Sc3Bi2Te (space group C2/m), (010) surface, ending in Sc2BiTe over Sc2Bi2 | r2SCAN+rVV10 | Δz of surface Bi (positive away from the slab center): 0.29 Å | Δz of surface Sc (positive away from the slab center): -0.29 Å | Δz of surface Te (positive away from the slab center): 0.11 Å
hexagonal yttrium manganese germanide YMn6Ge6 (space group P6/mmm), (10-11) surface, terminated by a half layer of Y over Ge | r2SCAN meta-GGA | Δz of surface Y (positive away from the slab center): 0.01 Å
HgBeS$_{2}$ (space group Pna2$_{1}$), (010)-oriented surface, top layer S, then HgBe | r2SCAN meta-GGA | Δz of surface S (positive away from the slab center): 0.08 Å
Cu2CdSiSe4 (space group I-42m), (001) surface, ending in half a plane of Cu over 2 Se | r2SCAN meta-GGA | Δz of surface Cu (positive away from the slab center): -1.16 Å